Simulation summary

Calculations on RbBiOSe in P4/nmm, tetragonal with an optimally tuned hybrid (PBE-based, with a spin-orbit correction) yield a calculated excess of the least direct gap over the band gap, by the optimally tuned hybrid of 0.06 eV. Calculations on fergusonite lanthanum niobate with an optimally tuned hybrid (PBE-based, with a spin-orbit correction) yield a calculated excess of the least direct gap over the band gap, by the optimally tuned hybrid of 0.06 eV. With an optimally tuned hybrid (PBE-based, with a spin-orbit correction), we obtain for ZnGaSbTe in R3m, rhombohedral a calculated excess of the least direct gap over the band gap, by the optimally tuned hybrid of 0.00 eV. With an optimally tuned hybrid (PBE-based, with a spin-orbit correction), we obtain for Tl₃OBr in P6₃/mmc, hexagonal a calculated excess of the least direct gap over the band gap, by the optimally tuned hybrid of 0.00 eV. Calculations on Mg₂TiSiO₆ in R3̄, rhombohedral with an optimally tuned hybrid (PBE-based) yield a calculated excess of the least direct gap over the band gap, by the optimally tuned hybrid of 0.06 eV, a tuned share of exact exchange at short range of 26.1 % and a spread of the Wannier function that it's tuned on of 1.00 Å². With an optimally tuned hybrid (PBE-based, with a spin-orbit correction), we obtain for TaNbCl₈ in C2, monoclinic a calculated excess of the least direct gap over the band gap, by the optimally tuned hybrid of 0.03 eV. With an optimally tuned hybrid (PBE-based, with a spin-orbit correction), we obtain for Li2CaTeI2 in I4/mmm a calculated excess of the least direct gap over the band gap, by the optimally tuned hybrid of 0.02 eV. Calculations on Li₂Mg₂In₃P₅ in I4̄m2, tetragonal with an optimally tuned hybrid (PBE-based, with a spin-orbit correction) yield a calculated excess of the least direct gap over the band gap, by the optimally tuned hybrid of 0.00 eV. With an optimally tuned hybrid (PBE-based, with a spin-orbit correction), we obtain for calcite-type InBO3 in R-3c a calculated excess of the least direct gap over the band gap, by the optimally tuned hybrid of 0.51 eV. With an optimally tuned hybrid (PBE-based, with a spin-orbit correction), we obtain for Sr3CaNb2O9 in P-3c1 a calculated excess of the least direct gap over the band gap, by the optimally tuned hybrid of 0.17 eV. Calculations on rock-salt silver chloride in Fm3̄m, cubic with an optimally tuned hybrid (PBE-based, with a spin-orbit correction) yield a calculated excess of the least direct gap over the band gap, by the optimally tuned hybrid of 2.21 eV. With an optimally tuned hybrid (PBE-based, with a spin-orbit correction), we obtain for orthorhombic indium monosulfide a calculated excess of the least direct gap over the band gap, by the optimally tuned hybrid of 0.60 eV. Calculations on BaCd₂P₂ in P3̄m1, trigonal with an optimally tuned hybrid (PBE-based, with a spin-orbit correction) yield a calculated excess of the least direct gap over the band gap, by the optimally tuned hybrid of 0.00 eV. With an optimally tuned hybrid (PBE-based, with a spin-orbit correction), we obtain for Mg₅CdTe₂O₁₂ in P1, triclinic a calculated excess of the least direct gap over the band gap, by the optimally tuned hybrid of 0.07 eV. Calculations on Ca2NCl in R-3m with an optimally tuned hybrid (PBE-based) yield a calculated excess of the least direct gap over the band gap, by the optimally tuned hybrid of 0.00 eV, a tuned share of exact exchange at short range of 18.1 % and a spread of the Wannier function that it's tuned on of 2.15 Å². With an optimally tuned hybrid (PBE-based), we obtain for Mg₇H₁₂F₂ in Cm, monoclinic a calculated excess of the least direct gap over the band gap, by the optimally tuned hybrid of 0.13 eV, a tuned share of exact exchange at short range of 46.8 % and a spread of the Wannier function that it's tuned on of 1.23 Å².